Calculated properties

BaGeSiO5 (space group Pna21), carriers: electrons / HSE06 with spin-orbit coupling where it matters, at 300 K / n-type DOS effective mass m<sub>d</sub>* at the HSE06 level: 0.48 m0